* amorphous SiO2 with 4.1 OH per nm², band of the symmetric C-H stretch of CH2 bonded to C and Si (mixed with the symmetric C-H stretch of CH2 bonded to two C; one mode per cell) at the reacting site after the step O-H* + Si(nPr)Cl3 → O-Si(nPr)Cl2* + HCl, 1.5 nm² cell: rev-vdW-DF2 (remark: such values missed their lab check in r2SCAN+rVV10; one small patch, and a learned potential made the glass; the product may have lower forms) harmonic frequency 2921 cm⁻¹
* the reaction CHNH* → CNH* + H* on Ni-terminated δ-Ni2Si(100) (axes b < a < c): rev-vdW-DF2 (remark: this method missed its lab check) barrier height from the adsorbed reactant to the transition state 1.02 eV
* the reaction NH3* → NH2* + H* on Ru(0001) precovered with 9.8 NH per nm², 1.02 nm² cell: rev-vdW-DF2 (remark: not checked against measurements; the layer rearranges into a higher form than its reference, and a lower one may exist) energy of reaction with all species adsorbed separately 0.38 eV
* gold cluster (n = 4) on a bare TaC(100) substrate, most stable configuration found, no reaction with the surface: GGA-PBEsol (remark: the same calculation in r2SCAN+rVV10 missed its lab check; a larger cell may hold a lower, longer shape) energy gain per atom on clustering of isolated adatoms (positive if clustering is favourable) 0.32 eV, reaction energy for cluster(N) → cluster(N−1) + isolated adatom, all adsorbed 0.55 eV, per-atom energy with the bulk metal as zero 0.59 eV, per-atom atomization energy of the supported cluster, to free atoms and the bare surface 3.14 eV, fragmentation energy into adsorbed clusters of 2 and 2 atoms 0.87 eV
* unmodified HfO$_{2}$(001) in the monoclinic phase, ordered monolayer of the amine C10H6F17N (R-NH2 → RNH2*, R = 1H,1H,2H,2H-perfluorodecyl), molecular coverage 3.79 nm⁻², 1 per periodic cell: rev-vdW-DF2 (remark: this kind of calculation missed its lab check; such changes were mostly too negative) ΔWF upon coating (vacuum-level offset, band bending not included) -1.54 eV
* alpha-quartz GeO$_{2}$, V$_{\mathrm{O}}$, charge +1, spin 1/2, about C1 symmetry, nucleus: O with 2 Ge at 1.74 to 1.75 Å, 3.33 Å from the atom with the most spin: DD-PBE0 on HSE06 geometries (remark: this charge is never the stable one) isotropic hyperfine parameter a for ¹⁷O -6.87 MHz, A$_{dip}$(¹⁷O) (A∥ = A$_{iso}$ + 2A_dip) -0.87 MHz, C$_{Q}$(¹⁷O) -7.54 MHz, net spin within the atom's Voronoi cell 0.013 electrons
* reduced-density amorphous InGaZnO$_{4}$ (ρ = 5.53 g cm⁻³), O atom (bonded to 2 In, 1 Ga and 1 Zn; to 2 In and 1 Ga without the defect; 3.43 Å from the defect) at an O vacancy holding one H (charge +1; as H on metal; the missing O was bonded to 3 Ga and 1 Zn; nearest metals Ga at 2.1 Å, Zn at 2.2 Å, Ga at 2.4 Å, Ga at 2.5 Å and Ga at 3.1 Å): r²SCAN (remark: such values missed their lab check; a learned potential made the glass; the structure isn't a minimum in HSE06) ¹⁷O quadrupolar coupling constant C_Q 3.31 MHz, electric field gradient asymmetry parameter 0.22
* monoclinic ZrO2 (P21/c), Ga on Zr's site, charge -1: HSE 7th shortest Ga–O interatomic distance 2.70 Å, spring constant along the line from gallium to the 7th closest oxygen atom -1.8 eV/Å²
* Rh interstitial in a-Ru$_{50}$Ta$_{50}$, relaxed from the largest voids, site-averaged: RPBE on r2SCAN geometries (remark: not checked against measurements; a learned potential made the glass) insertion energy relative to bulk Rh -0.17 eV
* BCl$_{2}$/Mo(111) adsorption system: r2SCAN+rVV10//rev-vdW-DF2 (remark: the same calculation in rev-vdW-DF2 missed its lab check) energy of formation from HCl(g), BH$_{3}$(g) and H$_{2}$(g) -3.50 eV
* amorphous In-Zn oxide (In:Zn = 5:1), O atom (bonded to 3 In; 2.81 Å from the defect) at interstitial H (charge +1; as a hydroxyl; nearest metals Zn at 2.6 Å, In at 2.7 Å, Zn at 2.8 Å, In at 2.9 Å and In at 3.2 Å): HSE06 on r2SCAN geometries (remark: such values missed their lab check; a learned potential made the glass) ¹⁷O quadrupolar coupling constant C_Q 5.09 MHz
* Pca2₁ ZrO$_{2}$ with 3.12% Mg on cation sites, compensated by vacancies on 1.56% of O sites, lattice-matched to the polar phase's (001) plane under -3% biaxial strain, own minimum-energy orientation, cation disorder from a single Zr$_{31}$MgO$_{63}$ SQS: r2SCAN+rVV10 effective coordination number of magnesium 5.5, mean bond length around Mg 2.103 Å, effective coordination number of zirconium 6.7, mean bond length around Zr 2.134 Å, effective coordination number of oxygen 3.4, mean bond length around O 2.132 Å
* cubic diamond (C), V$_{\mathrm{C}}$, net spin moment: 3 μB for charge -1, 2 μB for charge -2: HISS (remark: such barriers missed their lab check, and real ones can be far lower) Marcus-theory energy barrier to electron capture, initial charge -1 0.81 eV
* atomic N on the bare (110) face of rutile SnO$_{2}$, θ = 0.78 nm⁻²: r2SCAN+rVV10 (remark: the gap nearly closes, so it's sensitive to the cell and method; at best metastable, as a reacted form is lower in r2SCAN+rVV10) shortest N_ads–O_surf bond distance 1.31 Å
* diamond cubic Si (Fd-3m), interstitial K, in the growth that favours it most, with chemical potentials relative to the elements of -0.28 eV for K: r2SCAN with HSE06 band edges + a hydrogenic model with r2SCAN's band mass (remark: a lower state may be missing; not checked against measurements) E$_{f}$(q = 0, E$_{F}$ = E$_{VBM}$) 5.17 eV
* Ti(CH$_{3}$) adsorbed on the Si-terminated C54 TiSi$_{2}$(111) surface: rev-vdW-DF2 Bader charge on the adsorbate (net) 0.85 e, ΔΦ (after minus before adsorption) at one adsorbate per 1.36 nm² -0.05 eV, harmonic ν$_{max}$ of the adsorbate 3010 cm⁻¹